First-principles data

[r²SCAN shifted to the HSE06 gap] TiAl2CaO6 [C2/c]: refractive index at 589 nm (nearly perpendicular to the bc plane) = 1.75, refractive index at 589 nm (along b) = 1.78, refractive index at 589 nm (at 4° from c) = 1.84
[r²SCAN] Rh4La2SbAs3 [P-4m2]: mean Bader charge (La) = 1.59 e, mean Bader charge (Rh) = -0.58 e, mean Bader charge (Sb) = 0.23 e, mean Bader charge (As) = -0.36 e